Simulation summary

Calculations on the band of the antisymmetric C-H stretch of CH3 bonded to Si (6 modes per cell) at the reacting site before the step O-SiMe3* + Si2Cl6 → O-Si(SiCl3)Cl2* + SiMe3Cl (earlier: SiMe3(NMe2) binds at O-H and loses NMe2 as HNMe2; SiCl3 = trichlorosilyl) on α-cristobalite SiO2(101) with 4.9 single silanols per nm² (1.6 nm² cell) with rev-vdW-DF2 (remark: such values missed their lab check in r2SCAN+rVV10) yield an intensity-weighted mean harmonic frequency of 3010 cm^-1.